Calculated properties

Task: estimate the HSE06 hybrid DFT result for the (100) facet of Rb2U2O7 (P21/c, No. 14) (outermost layer Rb, subsurface O, from the bulk band edges).
Answer: conduction band minimum below the vacuum level 0.40 eV

Q: What does r2SCAN meta-GGA give for the (112) facet of Cu3AlSe4 (I-42m, No. 121) (outermost layer 4 Se, subsurface Cu3Al and, on the other side, outermost layer Cu3Al, subsurface 4 Se)?
A: The mean specific surface energy is 0.48 J m-2 and the mean direction-averaged surface stress (tensile positive) is 0.1 N/m.

Q: What does r²SCAN+rVV10 with HSE06 band edges give for a P substitutional on Se (PSe) in Ag3AsSe4 (Pmn21, No. 31) (4b site (0.24, 0.63, 0.5)) (remark: further charges may be stable)?
A: The number of unpaired electrons (q = 0) is 1 and the number of unpaired electrons (q = -1) is 0.00.

Task: estimate the r2SCAN meta-GGA result for the (110) facet of Y3HfAs4 (Cmmm, No. 65) (outermost layer a half layer of Y, subsurface 2 As).
Answer: scalar surface stress ½ Tr f (positive if tensile) -0.1 N/m

Task: estimate the r²SCAN with HSE06 band edges result for a Li substitutional on Be (LiBe) in ZnBeSi2N4 (I-4, No. 82) (under the most favorable growth conditions for the defect) (remark: further charges may be stable).
Answer: formation energy E_f of the defect with charge 0 for a Fermi level at the top of the valence band 2.32 eV and formation energy E_f of the defect with charge -1 for a Fermi level at the top of the valence band 3.26 eV

Q: What does r²SCAN with HSE06 band edges give for a P substitutional on Si (PSi) in Cd3SiO5 (P4/nmm, No. 129) (under the most favorable growth conditions for the defect) (remark: Its formation energy is below zero at every Fermi level, so either the crystal takes up this defect in bulk, or a competing phase that would limit it isn't listed)?
A: The midgap formation energy is -1.44 eV.

Q: What does r²SCAN with HSE06 band edges give for a Li substitutional on Ca (LiCa) in CaSc2O4 (Cmcm, No. 63)?
A: The number of unpaired electrons (q = +1) is 0.00, the number of unpaired electrons (q = 0) is 1 and the number of unpaired electrons (q = -1) is 0.00.

Q: What does r²SCAN with HSE06 band edges give for an interstitial H atom (H_{i}) in CuHg2GaS4 (I-4, No. 82) (under the most favorable growth conditions for the defect)?
A: The midgap formation energy is 0.97 eV.